Computed values

Within DD-RSH-CAM, vanadium in an interstitial position in Si-I is found to have a distance between V and its nearest neighbor Si in the +2 charge state of 2.48 Å and a distance between V and its nearest neighbor Si in the +1 charge state of 2.47 Å.

Within one-shot HSE06 on r²SCAN+rVV10 orbitals and geometries, a free-standing (0001) film of 8 cation layers cut from α (corundum, R-3c) Al2O3 (indexed on a 4.8 × 4.8 × 13.0 Å cell, with 2 H2O taken up on each face per 20 Å² cell) (remark: the same calculation in r2SCAN+rVV10 missed its lab check) is found to have a surface energy per unit area (mean of both faces, relative to the crystal and free H2O at 0 K) of -0.17 J m⁻² and a [E(slab + n H2O) − E(bare slab) − n E(H2O)]/n of -1.167 eV.

Within ωB97M-V/SMD//B3LYP-D4, the aqueous cleavage of the Si-Si bond of SiH(OSiH3)2-SiH3 (a cluster model of silicon's native oxide) by HF (associative pathway, 3 additional explicit waters, etchant concentration 1 mol/L) (remark: this method missed its lab check) is found to have an electronic energy of the post-reaction complex with respect to the separated reactants of -153.1 kJ/mol.

The etch step (*Ge)2(*SiH)GeH + HCl(g) → (*Ge)2(*SiH)GeCl + H2(g) (HCl replacing H) on Si0.5Ge0.5(100)-(2×1), with one H on each dimer atom (1.22 nm² cell) was studied in transition-state theory on RPBE//r²SCAN+rVV10 (remark: r2SCAN+rVV10 missed its lab check on barriers; one random arrangement of the alloy), where its log10 of the rate per vacant site in s⁻¹ for barrier crossing from the gas phase, 1 Torr and 25 °C equals -20.6, its log10 of the rate per vacant site in s⁻¹ for barrier crossing from the gas phase, 1 Torr and 250 °C equals -10.2 and its log10 of the rate per vacant site in s⁻¹ for barrier crossing from the gas phase, 1 Torr and 600 °C equals -4.6.

Within LAK on r²SCAN geometries, an O atom (bonded to 1 Ga and 2 Zn; 3.22 Å from the defect) at an O vacancy holding one H (charge -1; as H on metal; the missing O was bonded to 1 In, 1 Ga and 1 Zn; nearest metals In at 1.5 Å, Ga at 1.7 Å, Zn at 1.9 Å, Zn at 3.4 Å and Zn at 3.4 Å) in reduced-density amorphous InGaZnO4 (ρ = 5.24 g cm⁻³) (remark: such values missed their lab check; a learned potential made the glass; metals trap two of the electrons, and in HSE06 such forms are almost never as stable as charge +1) is found to have a NQCC C_Q for ¹⁷O of 3.60 MHz.

the Si vacancy on Ni/Si-terminated MnP-type NiSi(010) (ideal cut) was studied in r²SCAN + transition-state theory with r²SCAN vibrations (remark: this method missed its lab check on pure metals' adatoms; its lowest form is 2 × Si vacancy plus Si on Ni's site plus Ni adatom; a lower form of the defect may exist; this ideal face wouldn't be stable in equilibrium), where its log10 of the single-defect diffusivity in the [100] direction in cm² s⁻¹ at 300 °C equals -9.5, its log10 surface mass diffusivity δD [cm³/s], stoichiometric crystal, [100] direction, 100 °C equals -31.8, its log10 surface mass diffusivity δD [cm³/s], stoichiometric crystal, [100] direction, 300 °C equals -24.1 and its log10 surface mass diffusivity δD [cm³/s], stoichiometric crystal, [100] direction, 400 °C equals -21.9.

Within r²SCAN+rVV10, a C atom (in C7H19HfN2O; bonded to 2 H, N and C; one of 2 alike) of the adsorbed product of the step O-Hf(NEtMe)3* + MeOH → O-Hf(NEtMe)2(OMe)* + HNEtMe (earlier: Hf(NEtMe)4 binds at O-H and loses NEtMe as HNEtMe) on α-cristobalite SiO2(101) slab with single (Q3) silanols at a coverage of 4.9 nm⁻² (coverage = 0.61/nm2) (remark: the product may have lower forms) is found to have a d_C-H of 1.10 Å, a d_C-N of 1.46 Å, a C-C bond distance of 1.53 Å and a height above the topmost non-hydrogen atom of the adsorbate-free surface of 2.1 Å.

Within r²SCAN+rVV10, the reaction H2 → H* + H* (dissociative adsorption) on adsorbate-free Rh(111) (0.99 nm² simulation cell) (remark: not checked against measurements; r2SCAN+rVV10's magnetism here may be an artefact) is found to have a ΔE_ads before reaction (negative if bound) of -0.64 eV and an energy of the product relative to the separated reactants of -1.24 eV.